Crystal	Space group	System	Theory	Result
NbTaLi2O6	R-3	-	revTPSS	electron effective mass 0.63 m₀
SnTiBa2O6	P4/mmm	(110) in-plane biaxial strain of -3%, no out-of-plane cell relaxation	PET-MAD-S 1.6 (machine-learned potential)	E_strained − E_unstrained 33.10 meV per atom; half-trace of the in-plane stress tensor (compression negative) -14.14 GPa
HfSi3O8	C2/m	-	PBEsol	mass density 6.000 g/cc; nearest-neighbor distance averaged over all atoms 1.816 Å; unit-cell parameter a 8.599 Å; length of lattice vector b 5.757 Å; lattice parameter c 4.372 Å; lattice angle β of the conventional cell 92.27 degrees
NaScF4	R-3m	+2.4% uniaxial deformation along [0001]	PBE	calculated E_gap 6.08 eV
WIrO5	Amm2	(001) in-plane biaxial strain of +1.6%	PBE	average DOS within approximately ±0.2 eV of the Fermi level 0.296 states/eV per atom; largest single-site spin moment (m_max) 0.000 Bohr magnetons; E_strained − E_unstrained 10.76 meV per atom; half-trace of the in-plane stress tensor (compression negative) 8.160 GPa
HgCdSTe	R3m	pressurized to 0.5 GPa	PBEsol	minimum optical phonon frequency ω_min at the Γ point (imaginary modes negative) 22.42 cm⁻¹
Hf3WSi2	C2	-	PBE	mass density 12.26 g/cc; nearest-neighbor distance averaged over all atoms 2.647 Å; unit-cell parameter a 8.235 Å; length of lattice vector b 6.353 Å; lattice parameter c 8.203 Å; lattice angle β of the conventional cell 101.9 degrees
chromium tantalate	Cmmm	-	r²SCAN	net magnetization 0.50 μB/atom